amorphous oxide of In and Ga in the atomic ratio 1:2, O atom (bonded to 2 In and 1 Ga; to 1 In and 2 Ga without the defect; 2.45 Å from the defect) at interstitial H (charge -1; as a hydroxyl; nearest metals Ga at 2.3 Å, Ga at 2.4 Å, Ga at 2.6 Å, Ga at 3.0 Å and In at 3.3 Å) | r²SCAN (remark: such values missed their lab check; a learned potential made the glass; metals trap two of the electrons, and in HSE06 such forms are almost never as stable as charge +1) | quadrupole coupling C_Q of ¹⁷O: -4.99 MHz | field-gradient asymmetry η: 0.84
Si-terminated IrSi(011) (axes b < a < c) with 5.1 Cl per nm² preadsorbed plus adsorbed atomic H, surface cell area 1.57 nm² | rev-vdW-DF2 | net Bader charge on the adsorbate: -0.03 e | work function change on adsorption: -0.01 eV | highest harmonic wavenumber of the adsorbate: 2145 cm-1
initially bare a-InGaZnO<sub>4</sub> with 7.7 HCl adsorbed per nm², 1.16 nm² surface cell | r²SCAN+rVV10 (remark: a rebuilt layer, which a real surface needn't reach; from a provisional projection; one patch of a glass that a learned potential made) | mean ICOHP of the intact back bonds to Ga, In, Zn before the modification (surface O bonded to 1 H of the added atoms): -4.59 eV | mean ICOHP of the intact back bonds to Ga, In, Zn after the modification (surface O bonded to 1 H of the added atoms): -3.76 eV
InSb (F-43m) with Hg on 3.12% of the In sites (4.5×10²⁰ cm⁻³), periodic array of neutral dopants, at the undoped r2SCAN+rVV10 lattice, no spin-orbit coupling | HSE06 on r²SCAN geometries (remark: not checked against measurements) | dopant scattering potential for holes (rms matrix element times cell volume, between states 0.48 Å⁻¹ apart and 0.25 eV from the band edge): 76 eV Å³
P21/c monoclinic HfO<sub>2</sub> with 3.12% La and 3.12% Y cation-site substitution and 1.56% compensating O-site vacancies, relaxed lattice parameters and positions (zero stress), one Hf<sub>30</sub>LaYO<sub>63</sub> SQS, no configurational averaging | r²SCAN+rVV10 (remark: not checked against measurements) | mean optical permittivity: 4.55
CoSi<sub>2</sub> in Fm-3m, cubic fluorite, shear plane (110), shear direction [1-10], all other σ<sub>ij</sub> = 0 | r²SCAN (remark: past the first instability in r2SCAN) | distance between the Si-Si neighbours that the load stretches most (at 21% shear strain): 3.005 Å | distance between the Si-Si neighbours that the load stretches most (at 24.5% shear strain): 3.071 Å | distance between the Si-Si neighbours that the load stretches most (at 28% shear strain): 3.138 Å | distance between the Si-Si neighbours that the load stretches most (at 31.5% shear strain): 3.204 Å | distance between the Si-Si neighbours that the load stretches most (at 35% shear strain): 3.269 Å | distance between the Si-Si neighbours that the load stretches most (at 38.5% shear strain): 3.334 Å
Ge(100)(2×1) with two F atoms per dimer (one on each Ge), etch step (*Ge)2GeF2 + Br2(g) → (*Ge)GeBrF2 + *GeBr (Br2 breaking the Ge-Ge back bond; once the site has reacted with 1 F2), 1.28 nm² surface cell | rev-vdW-DF2//r²SCAN+rVV10 (remark: not checked against measurements) | adsorption energy before reaction (negative if bound): -0.24 eV | reaction energy (from the separated reactants to the product): -1.16 eV | reaction energy (from the separated reactants to the product, at the best site found): -1.53 eV
ordered Hf<sub>0.5</sub>Zr<sub>0.5</sub>O<sub>2</sub> in Pc, Ti–H defect pair (Ti<sub>Hf</sub>–H<sub>i</sub>), polar orthorhombic phase, Hf and Zr in alternate (001) planes, charge 0, spin 1/2, about C1 symmetry, nucleus: Hf with 7 O at 2.02 to 2.26 Å, 3.99 Å from the atom with the most spin | DD-PBE0 on HSE06 geometries (remark: hardly checked against measurements for such a metal; the isotropic part lacks core polarization) | isotropic ¹⁷⁷Hf hyperfine coupling a: 1.34 MHz | axial ¹⁷⁷Hf hyperfine coupling b (A∥ = a + 2b): 0.13 MHz
monoclinic HfO<sub>2</sub>, Ti–N defect pair (Ti<sub>Hf</sub>–N<sub>i</sub>), spin state with total moment 0 μB for defect charge +1 and 1 μB for defect charge 0, metastable form of the defect at charge 0 | HISS (remark: one charge is never the lowest (negative U)) | mass-weighted displacement ΔQ between the charge states (+1/0): 1.76 amu^½ Å | largest displacement of an atom between the charge states (+1/0): 0.15 Å
amorphous In-Ga-Zn oxide (In:Ga:Zn = 10:1:1), H atom (neighbours In at 1.75 Å (which has 5 O); nearest O at 2.72 and 2.82 Å) at an O vacancy holding one H (charge -1; as H on metal; the missing O was bonded to 4 In; nearest metals In at 2.0 Å, In at 2.5 Å, In at 2.5 Å, Ga at 2.7 Å and In at 3.2 Å) | HSE06 on r²SCAN geometries (remark: such values missed their lab check, which had only other elements; a learned potential made the glass; it may ionize in a larger cell; metals trap two of the electrons, and in HSE06 such forms are almost never as stable as charge +1; includes a lasting rearrangement of the glass) | quadrupole coupling C_Q of ²H: 0.058 MHz | field-gradient asymmetry η: 0.03
O-terminated TiN(111) (1 ML of O on the sites of the next N layer, with H on one third of the O atoms), In atom (in C2H6In; bonded to 2 C, and to 2 O of the surface) of the adsorbed product of the step O-H* + InMe3 → O-InMe2* + CH4, at a coverage of 1.08/nm² | r²SCAN ΔSCF on r²SCAN+rVV10 geometries (remark: not checked against measurements; an idealized termination; the product may have lower forms) | core-level In 3d5/2 binding-energy shift (relative to In bonded to 3 C in gaseous InMe3, after adding the adsorbate-free surface's work function): -1.78 eV | initial-state part of the In 3d5/2 shift (relative to In bonded to 3 C in gaseous InMe3, after adding the adsorbate-free surface's work function): 0.12 eV | final-state (screening) part of the In 3d5/2 shift (relative to In bonded to 3 C in gaseous InMe3, after adding the adsorbate-free surface's work function): -1.90 eV
C–SiCl<sub>2</sub> bond scission in cyclo[C(CH<sub>2</sub>CH<sub>3</sub>)(SiCl<sub>2</sub>)CHCHCHCH]* giving (EtCp)* + SiCl<sub>2</sub>* on Ni/Si-terminated NiSi(010) (lattice axes b < a < c) | rev-vdW-DF2 (remark: this method missed its lab check) | activation barrier from the adsorbed reactant: 1.14 eV
single Mg adatom at a densely packed step edge of Ir(100) | GGA-PBEsol (remark: the same calculation in r2SCAN+rVV10 missed its lab check on metal adatoms) | adsorption energy at the step's foot, from the free atom (negative if bound): -3.975 eV
a free-standing (111) film of 6 cation layers cut from monoclinic (P21/c) Hf0.5Zr0.5O2, Hf and Zr in alternate planes, bare, doped with 1 Ge for Hf per 49 Å² cell, dopants in the outermost cation layer | r²SCAN+rVV10 (remark: not checked against measurements; includes a lasting rearrangement of the host) | mean change on doping in the bond vectors of cation layer 1 (counted from the face near the dopants): 0.55 Å | mean change on doping in the bond vectors of cation layer 2 (counted from the face near the dopants): 0.12 Å | mean change on doping in the bond vectors of cation layer 3 (counted from the face near the dopants): 0.05 Å | mean change on doping in the bond vectors of cation layer 4 (counted from the face near the dopants): 0.02 Å | mean change on doping in the bond vectors of cation layer 5 (counted from the face near the dopants): 0.01 Å | mean change on doping in the bond vectors of cation layer 6 (counted from the face near the dopants): 0.00 Å
bilayer of MoSSe (Se-Mo-S from the bottom) on MoSSe (S-Mo-Se from the bottom) with its upper layer shifted 5/12 of the cell's long diagonal from AbA AbA stacking, at -4% biaxial strain, sites lettered from the bottom, anions in capitals, AbA BcB is at 1/3 | r²SCAN+rVV10 (remark: not checked against measurements) | energy relative to AbA BcB stacking: 6.09 meV per unit cell | interlayer spacing between the facing atomic planes: 3.425 Å | electrostatic potential step (vacuum above minus below): -14.1 mV
In-Ga-Zn oxide (amorphous, 5:1:6 metal atomic ratio), O atom (bonded to 3 In and 1 Zn; 3.37 Å from the defect) at interstitial H (charge -1; as a hydroxyl; nearest metals Zn at 2.3 Å, Zn at 2.6 Å, In at 2.7 Å, In at 2.9 Å and In at 2.9 Å) | r²SCAN (remark: not checked against measurements; a learned potential made the glass; it may ionize in a larger cell; metals trap two of the electrons, and in HSE06 such forms are almost never as stable as charge +1; includes a lasting rearrangement of the glass; without the cell's charged background, about 0.2 eV higher per unit of positive charge; with the core hole its sign may differ) | initial-state O 1s binding-energy shift (relative to its element's mean in the defect-free film): 0.32 eV | initial-state O 1s binding-energy shift (relative to the same atom without the defect): 0.07 eV